First-principles data

Compound; Space group; Functional; Remark; Result
Sc2Te; P4/nmm, tetragonal; r2SCAN; doubtful: it relaxed to a cell whose proportions differ from the given one's by over 8%; "elastic constant C33 21.96 GPa; elastic constant C44 25.08 GPa; Poisson's ratio (Hill average) 0.180; longitudinal speed of sound in a polycrystal 3.888 km/s; transverse speed of sound in a polycrystal 2.429 km/s; elastic Debye temperature 266.5 K"
Na2ScO6I; R-3; rVV10; -; "elastic constant C33 197.2 GPa; elastic constant C44 52.60 GPa; Poisson's ratio (Hill average) 0.275; longitudinal speed of sound in a polycrystal 6.896 km/s; transverse speed of sound in a polycrystal 3.843 km/s; elastic Debye temperature 555.4 K"
ZrNbBi; I4/mmm, tetragonal; PBEsol; -; "elastic constant C33 238.9 GPa; elastic constant C44 15.79 GPa; Poisson's ratio (Hill average) 0.399"
NbTiSSe3; P3m1, trigonal; rVV10; -; "elastic constant C33 48.32 GPa; elastic constant C44 5.06 GPa; Poisson's ratio (Hill average) 0.319"